| crystal | case | method | remark | result |
|---|---|---|---|---|
| Co_3 on fully CH$_{3}$-terminated Si(111) (one CH$_{3}$ on each top Si atom) | most stable configuration found, no reaction with the surface | r2SCAN+rVV10 | this method missed its lab check; may include a change of the surface itself; an atom lies within the surface; the lowest form lies wholly beneath the top layer; the flat form isn't level; the reference is hcp Co, though this method puts fcc lower | energy per atom relative to the bulk metal 1.25 eV |
| Re_2/ML-WS$_{2}$ (ML = monolayer) | most stable configuration found, no reaction with the surface | rev-vdW-DF2 | the same calculation in r2SCAN+rVV10 missed its lab check; rests on an intact structure that is metastable against reacting with the surface | energy per atom relative to the bulk metal 4.92 eV; binding energy per atom against free atoms (positive if bound) 3.16 eV |
| adsorbed Zn cluster of size n = 5 on an isolated MoS$_{2}$ monolayer with a 1/16 fraction of S vacancies in its top S plane | most stable configuration found, no reaction with the surface | GGA-PBEsol | the same calculation in r2SCAN+rVV10 missed its lab check | energy per atom relative to the bulk metal 0.68 eV; binding energy per atom against free atoms (positive if bound) 0.90 eV |
| Ru_2 on α-cristobalite SiO$_{2}$(101) with 4.9 Cl/nm² | most stable configuration found, no reaction with the surface | r2SCAN+rVV10 | this method missed its lab check; rests on an intact structure that is metastable against reacting with the surface; the flat form may be barely stable, or a saddle; its magnetic state differs between methods | energy per atom relative to the bulk metal 4.88 eV; binding energy per atom against free atoms (positive if bound) 1.79 eV |
| Pd cluster of 2 atoms on β-Si$_{3}$N$_{4}$(10-10) carrying 4.5 NH$_{2}$/nm² and 4.5 NH/nm² | most stable configuration found, no reaction with the surface | r2SCAN+rVV10 | this method missed its lab check; this method wrongly makes the bulk metal magnetic | energy per atom relative to the bulk metal 2.31 eV |
| 2-atom Co cluster on clean Si$_{0.5}$Ge$_{0.5}$(100), p(2×2)-reconstructed with buckled dimers | most stable isomer identified, with any surface reaction | r2SCAN+rVV10 | this method missed its lab check; an atom lies within the surface; it reacts with the surface, and a lower structure may well be missing; the reference is hcp Co, though this method puts fcc lower | energy per atom relative to the bulk metal 0.37 eV |
| Nb_6/ML-MoTe$_{2}$ (ML = monolayer) | most stable configuration found, no reaction with the surface | r2SCAN+rVV10 | this method missed its lab check | energy per atom relative to the bulk metal 2.40 eV; binding energy per atom against free atoms (positive if bound) 4.36 eV; energy to split into adsorbed clusters of 3 and 3 atoms 4.59 eV |
| 6-atom Nb cluster on the bare m-HfO$_{2}$(-111) surface | most stable configuration found, no reaction with the surface | rev-vdW-DF2 | the same calculation in r2SCAN+rVV10 missed its lab check | energy per atom relative to the bulk metal 1.81 eV; energy to split into adsorbed clusters of 4 and 2 atoms 3.12 eV; energy to split into adsorbed clusters of 3 and 3 atoms 2.60 eV |